DFT results

Si3Ge (P-4m2) with a substitutional C concentration of 2.5×10²⁰/cm³ (2.08% of Ge lattice sites), ordered alloy, periodic array of neutral dopants, at the undoped r2SCAN lattice, no spin-orbit coupling | LAK on r2SCAN geometries (remark: not checked against measurements) | shift of the valence band edge on doping (aligned at the host's cores) -0.003 eV | spectral weight kept by the valence band edge 98 % | share of the valence band edge on C 0.3 % | shift of the conduction band edge on doping (aligned at the host's cores) 0.000 eV | spectral weight kept by the conduction band edge 98 % | share of the conduction band edge on C 0.6 %
non-crystalline In–Ga–Zn oxide with [In]:[Ga]:[Zn] = 1:2:1, O atom (bonded to 2 Ga and 2 Zn; 2.99 Å from the defect) at interstitial H (charge -1; as a hydroxyl; nearest metals Ga at 2.5 Å, Ga at 2.6 Å, Ga at 2.9 Å, Ga at 3.0 Å and Zn at 3.2 Å) | r2SCAN meta-GGA (remark: not checked against measurements; a learned potential made the glass; metals trap two of the electrons, and in HSE06 such forms are almost never as stable as charge +1; without the cell's charged background, about 0.2 eV higher per unit of positive charge; with the core hole its sign may differ) | initial-state O 1s binding-energy shift (relative to its element's mean in the defect-free film) -0.01 eV | initial-state O 1s binding-energy shift (relative to the same atom without the defect) -0.02 eV
4H-SiC, B–F defect pair (B_C–F_i), 4H polytype, charge 0, on the C site with 4 Si at 1.89 Å, atom: B with 1 F at 1.48 Å and 3 Si at 1.90 to 1.92 Å, part of the defect | PBEsol ΔSCF on r2SCAN geometries (remark: such values missed their lab check, which had only other elements) | core-level B 1s binding-energy shift (relative to B on Si's site at charge -1) -1.50 eV
rock salt AlN with Mg on 4.17% of the cation sites and Si on 4.17% of the cation sites, stress-free, one quasi-random Al44Mg2Si2N48 cell | DFT-LDA (remark: not checked against measurements) | lattice constant a 4.015 Å